harmonic transition-state theory on optB88-vdW//rev-vdW-DF2 predicts that the decomposition of surface-bound SiF2 to surface-bound SiF and fluorine adatom on Ru(0001) (remark: the same calculation in rev-vdW-DF2 missed its lab check on barriers) has a log10 of the rate constant of the forward reaction in s⁻¹ at 200 °C of 2.2, a log10 of the rate constant of the forward reaction in s⁻¹ at 300 °C of 4.1, a log10 of the rate constant of the forward reaction in s⁻¹ at 400 °C of 5.4, a log10 of the backward rate constant in site⁻¹ s⁻¹ at 300 °C and unit coverages of 9.3 and a log10 of the reactive sticking coefficient at 300 °C of 0.0.
harmonic transition-state theory on rev-vdW-DF2 gives the surface reaction MoHO2I* + H* ⟶ MoO2I* + H2* on the Mo(110) slab (remark: this method missed its lab check on barriers; only an estimate, as no saddle converged) a log10 of the forward rate coefficient in s⁻¹ per surface site at 200 °C, for unit coverages of the reactants of 1.0, a log10 of the forward rate coefficient in s⁻¹ per surface site at 300 °C, for unit coverages of the reactants of 3.5 and a log10 of the forward rate coefficient in s⁻¹ per surface site at 400 °C, for unit coverages of the reactants of 5.2.